Q: What does PBEsol on rescaled r²SCAN geometries give for cleavage through a sheet of interstitial He in the (111) plane of Si (Fd-3m) (1.95 He per nm² or 1 per 4 primitive cells of the plane, neutral cell, cut between atomic planes 2.36 Å apart) (remark: not checked against measurements)?
A: The change in rigid work of separation per He atom relative to the pure crystal is -0.52 eV, the maximum traction under rigid separation (estimated at the r2SCAN peak-traction opening) is 20.5 GPa and the relative shift of the maximum traction from the pure-crystal value, estimated at the opening of maximum traction in r2SCAN is -4.2 %.

Q: What does r²SCAN+rVV10 give for the band of the Mo-N stretch of N bonded to two Al and Mo (one mode per cell) at the reacting site after the step MoO2Cl2 → MoO2Cl* + Cl* on bare AlN(10-10) (0.9 nm² cell) (remark: the product may have lower forms)?
A: The harmonic frequency ω is 911 1/cm.

Task: estimate the transition-state theory on optB88-vdW//r²SCAN+rVV10 result for MoCl5 adsorbed on a full inhibitor layer of 1-octanethiol (bound by OctSH + OH* → C8H17S* + H2O; 4.5 per nm²), less one molecule per cell, on OH-terminated amorphous Al2O3 (7.2 OH nm⁻²) (1.11 nm² cell) (remark: not checked against measurements; one patch of a glass that a learned potential made; the slab has a lower form; with estimated vibrations).
Answer: molecular desorption activation energy from the local Arrhenius slope at 400 °C 1.22 eV, log10 of the first-order rate constant for molecular desorption in s⁻¹ at 250 °C 7.7, log10 of the first-order rate constant for molecular desorption in s⁻¹ at 400 °C 10.3 and log10 of the first-order rate constant for molecular desorption in s⁻¹ at 550 °C 11.9

Q: What does rev-vdW-DF2//r²SCAN+rVV10 give for the reaction SiH3CH3(g) → SiH2CH3* + H* (dissociative adsorption; SiH2CH3 goes to the Ge atom and H to the Si atom) at two bonded surface atoms (bare Si and bare Ge) on otherwise H-covered Si(110) (1.25 nm² cell) (remark: not checked against measurements)?
A: The binding energy before reaction (negative if bound) is -0.47 eV and the product energy referenced to the separated reactants is -1.82 eV.

Task: estimate the transition-state theory on HSE06-D3(BJ)//r²SCAN+rVV10 result for MoF6 adsorbed on a full inhibitor layer of acetic acid (bound by AcOH + NH2* → C2H3O2* + NH3; 4.3 per nm²) on amorphous Si3N4 with 4.3 NH2 and 4.3 NH per 100 Å² of surface (1.16 nm² cell, gas at 10 Pa) (remark: not checked against measurements; its electronic state is in doubt; one patch of a glass that a learned potential made; the slab has a lower form; with estimated vibrations).
Answer: log₁₀ of the equilibrium fractional surface coverage of the undissociated molecule at 400 °C, reactions excluded -9.9

Task: estimate the r2SCAN meta-GGA result for W at the Σ19 (116)[1-10] symmetric tilt grain boundary in bcc Mo (most stable site, one solute atom per 0.61 nm²).
Answer: nearest Mo neighbour distance from the W solute 2.68 Å, Q_Bader(W solute) -0.12 e and V_Vor(W solute) 15.5 Å^3

Q: What does LAK on r²SCAN geometries give for an In atom (bonded to 6 O at 2.11 to 2.43 Å) in amorphous In-Ga-O with In:Ga = 3:1 (defect-free, quenched sample 1) (remark: such values missed their lab check, which had only other elements; a learned potential made the glass; the sign means little, as η is near 1)?
A: The QCC C_Q for In-115 is -185 MHz.

Task: estimate the scalar-relativistic r²SCAN result for a single gas-phase pair of neutral Y and Sb atoms (lowest electronic state found, positive if the Sb end is positive).
Answer: μ(R = 2.2 Å) -5.27 D and μ(R = 2.4 Å) -6.34 D

Task: estimate the r2SCAN meta-GGA result for wurtzite Al0.75Sc0.25N with Y on 8.33% of the cation sites ((0001) film at +3% biaxial strain, one quasi-random Al32Sc12Y4N48 cell) (remark: not checked against measurements).
Answer: unit-cell edge length a 3.385 Å and lattice parameter c 4.865 Å

Q: What does r2SCAN meta-GGA give for an O atom (bonded to 3 Ga; 3.56 Å from the defect) at an O vacancy (charge 0; the missing O was bonded to 3 In and 1 Ga; nearest metals In at 1.7 Å, In at 2.0 Å, Ga at 2.2 Å, In at 2.7 Å and Ga at 3.3 Å) in amorphous In-Ga-O with In:Ga = 2:1 (remark: such values missed their lab check; a learned potential made the glass; includes a lasting rearrangement of the glass)?
A: The ¹⁷O quadrupolar coupling constant C_Q is 5.65 MHz and the asymmetry parameter η of the electric field gradient tensor is 0.76.

Q: What does B2GP-PLYP-D3(BJ)//ωB97X-D3(BJ) give for the gas-phase dissociation GaMe2(OSiMe3) → GaMe2 + OSiMe3 (remark: not checked against measurements)?
A: The ΔE_diss(0 K) is 4.99 eV.

Q: What does r²SCAN+rVV10 give for one W atom on free-standing single-layer 1H-MoS2 with 2 S vacancies at nearest separation across the two faces, at +2% (tensile) biaxial strain (at the transition state for passing through)?
A: The d⊥ from the sheet mid-plane is 0.41 Å, the QTAIM charge of W is 0.23 e, the Hirshfeld magnetic moment of W is 0.00 μ_B, the total magnetic moment is 0 μ_B, the minimum W–Mo separation is 2.25 Å and the minimum W–S separation is 2.69 Å.